Computed values

AgAuCr2Se4 in P-6m2; r2SCAN; Pugh's ratio B/G: 3.72; longitudinal sound velocity vL: 3.67 km/s; transverse elastic wave velocity vt: 1.64 km/s; Debye-averaged speed of sound: 1.85 km/s; Debye temperature: 194 K; κ_min: 0.48 W/m-K
Sr2CaPd9 in R-3m; r2SCAN (remark: metallic, and in good metals electrons carry most of the heat); Pugh's ratio B/G: 2.85; longitudinal sound velocity vL: 4.29 km/s; transverse elastic wave velocity vt: 2.10 km/s; Debye-averaged speed of sound: 2.36 km/s; Debye temperature: 263 K; κ_min: 0.66 W/m-K